Computed values

1. Mo3 Si1 in Pm3̄n, Ge in solid solution, chemical-potential range limited by precipitation of the pure elements or by vacancies forming spontaneously, without other compounds as competing phases: RPBE on r2SCAN geometries (remark: the same calculation in r2SCAN missed its lab check; this route is in doubt) equilibrium activation energy of diffusion by Mo vacancies, from its most stable site (Mo-rich) 6.03 eV, equilibrium activation energy of diffusion by Mo vacancies, from its most stable site (Si-rich) 3.99 eV